r2SCAN gives 211 MAX phase V2AlC a volume of 11.8 Å³ per atom.
MACE-MPA-0 (machine-learned potential) predicts that V6GaIr (F4_132) (SL with (m, n) = (2, 2)) has a volume of 13.5 Å³ per atom.
r2SCAN gives ScInN2 (P-4m2) (1 + 1 superlattice) an electron effective mass of 0.28 electron masses.
r2SCAN predicts that InSnCu2 (P-3m1) (2 + 2 superlattice) has a density of 8.105 g/cm³, a mean distance to the nearest neighbour of 2.599 Å, a lattice constant a of 4.110 Å, a lattice constant c of 10.10 Å, a mean distance from Sn to its 6 nearest neighbours of 2.687 Å and a mean distance from In to its 6 nearest neighbours of 2.689 Å.
r2SCAN gives TiIr2Cu (P4/mmm) a volume of 13.8 Å³ per atom.
r2SCAN predicts that VWBC (Pmm2) (SL with (m, n) = (2, 2)) has a density of 10.31 g/cm³, a mean distance to the nearest neighbour of 2.025 Å, a lattice constant a of 2.886 Å, a lattice constant b of 11.76 Å, a lattice constant c of 4.891 Å and a mean distance from C to its 6 nearest neighbours of 2.144 Å.
LDA gives MnCr (Pm-3m) (1 + 1 superlattice) a magnetic moment of 0.00 μB per atom.
HSE06+D3(BJ) gives Zr2TiSnS2Se6 (Cm) (SL with (m, n) = (2, 2)) a volume of 22.8 Å³ per atom.
LDA+U gives AgFeCl3I (P1) a magnetic moment of 0.83 μB per atom.
HSE03 predicts that a two-dimensional crystal of NpO2F2 (parallel-stacked bilayer, O on top of O) has a largest spin moment on one atom of 1.121 μB.
PBEsol predicts that LuTaN2 (P6_3/mmc) has a formation energy of -1.71 eV per atom.
When KBr (Fm-3m) is measured, the formation enthalpy is -94.12 kcal/mol, or -2.041 eV/atom (NaCl type, 298 K). WC predicts that rock-salt KBr (Fm-3m) has a formation energy of -1.84 eV per atom.
PBEsol+D3(BJ) predicts that SrCdSb2 (P4/nmm) has a volume of 26.5 Å³ per atom.
HSE06 predicts that NaCuMnTeSe (P3m1) (SL with (m, n) = (2, 2)) has a largest spin moment on one atom of 4.477 μB.
r2SCAN gives Ti3Ag3Pt2 (R-3m) (SL with (m, n) = (1, 1)) a theoretical band gap of 0.00 eV.
r2SCAN predicts that YPtSiGe (Amm2) (SL with (m, n) = (1, 1)) has a density of 8.490 g/cm³, a mean distance to the nearest neighbour of 2.594 Å, a lattice constant a of 4.244 Å, a lattice constant b of 4.140 Å, a lattice constant c of 17.13 Å and a mean distance from Si to its 3 nearest neighbours of 2.433 Å.